DFT results

HSE06 run on Bi3SbTe6 (R-3m), interstitial W, an ordered alloy finished: shortest W–Te bond length, q = +3 = 2.81 Å, shortest W–Sb bond length, q = +2 = 2.72 Å, shortest W–Sb bond length, q = +1 = 2.67 Å, shortest W–Sb bond length, q = 0 = 2.63 Å